Compound; Space group; System; Theory; Remark; Result; expt.
EuRu6Ga3Ge; P-6m2; -; PBE+U; -; magnetic moment per atom 0.55 μB per atom; -
As2 Ba2 Mn3 O2; I4/mmm, No. 139; using the Ba₂Zn₃As₂O₂ cell parameters; GGA-PBEsol; doubtful; magnetic moment per atom 0.83 μB per atom; -
Al2PAs; R3m; -0.5% uniaxial strain along [1-100]; r2SCAN+D3(BJ); -; "energy difference ΔE with respect to the unstrained lattice 0.220 meV/atom; uniaxial stress σ (positive in tension) -0.645 GPa"; -
Ba2 Hf1 O6 V1; P4/mmm, No. 123; -; LDA; -; magnetic moment per atom 0.08 μB per atom; -
HfPbSi2N4O2; P1; -; GGA-PBE; -; mean atomic volume 14.8 Å3/atom; -
Hf1 Mo1 S4; Pm, No. 6; -; PBE+D3(BJ); -; "unit cell dimension a 5.832 angstrom; b lattice parameter 3.301 angstrom; c 6.154 angstrom; mass density 5.934 g/cm^3; ⟨dNN⟩ 2.444 angstrom; ∠(a, c) of the conventional cell 108.0 deg"; -
GaAlAs2; P3m1; +1% biaxial strain in the (0001) plane; AM05; without LO-TO splitting; highest Γ-point phonon frequency 349 cm^-1; -
L12 Pt₃Sn; -; -; GGA-PBEsol; -; "DOS near EF (about ±0.2 eV) 0.295 states/eV per atom; average vF 3.118 10⁵ m/s"; -
chalcopyrite CuGaSe2; I-42d; -1% uniaxial strain along [110]; HSEsol; -; calculated VBM–CBM gap 1.29 eV; unstrained CuGaSe2 (chalcopyrite, I-42d): band gap 1.68 eV (300 K)
Pd3Cd3Sb2; Pm; -; PET-OMat-S (machine-learned potential); -; compression modulus 74 GPa; -
I6 Sb1 Y1; R3, No. 146; -; PET-MAD-S 1.6+D3(BJ) (machine-learned potential); -; "c44 4.55 GPa; Poisson's ratio νH in the Hill approximation 0.249"; -
t-hafnia; -; -3% equibiaxial strain in (001); PET-OMAD-S (machine-learned potential); -; frequency of the lowest Γ-point optical mode (negative values denote imaginary frequencies) 114.9 cm^-1; -